## hexagonal As₄CdGeP₂ [P-6m2, no. 187], under 6 GPa pressure
PBEsol results
relative volume change: -6.257 %

## rhombohedral C₂HfTa [R-3m, no. 166]
MS2 results
remark: doubtful: it includes the strain energy of another functional's geometry
E_form: -0.82 eV per atom

## YSb [F-43m]
r²SCAN results
K0: 40 GPa
observed: YSb (NaCl type, Fm-3m): bulk modulus = 66 GPa

## rhombohedral Al₄CoNi₃ [R-3m, no. 166], under biaxial strain of -1.5% in the (0001) plane
PBEsol results
lattice parameter a: 3.973 Å
lattice constant c: 19.98 Å
D_calc: 6.256 g cm⁻³
nearest-neighbor distance averaged over all atoms: 2.437 Å
shortest Co nearest-neighbour distance: 2.438 Å
longest Co–X distance (X = first-shell neighbor): 2.489 Å

## tetragonal BeO₄Zn₃ [I-42m, no. 121]
TPSS results
calculated VBM–CBM gap: 1.63 eV

## tausonite (O₃SrTi)
HSE06 results
calculated VBM–CBM gap: 3.17 eV
observed: band gap = 3.2 eV (298 K)

## orthorhombic S₂Si [Ibam, no. 72], under biaxial strain of +2.4% in the (001) plane
r2SCAN+D4 results
calculated VBM–CBM gap: 3.25 eV

## trigonal ordered GaTe₀.₂₅Se₀.₇₅ [P3m1, no. 156]
PBE+D3(BJ) results
lattice parameter a: 3.860 Å
lattice constant c: 16.04 Å
D_calc: 5.163 g cm⁻³
nearest-neighbor distance averaged over all atoms: 2.492 Å
shortest Se nearest-neighbour distance: 2.504 Å
longest Se–X distance (X = first-shell neighbor): 2.508 Å

## monoclinic C₆Si₅Sn [Cm, no. 8], under biaxial strain of -1% in the (001) plane
HSE06@PBE results
calculated VBM–CBM gap: 2.24 eV

## hexagonal AlTi [P-6m2, no. 187]
PBEsol results
atomic volume: 16.2 Å3/atom

## orthorhombic BeCdSe₂Te₂Zn₂ [Cmm2, no. 35]
HSE06@PBE results
calculated minimum direct band gap: 1.991 eV

## trigonal Al₂PdSn₂ [P-3m1, no. 164]
PBE results
remark: doubtful: it includes the strain energy of another functional's geometry
E_form: -0.12 eV per atom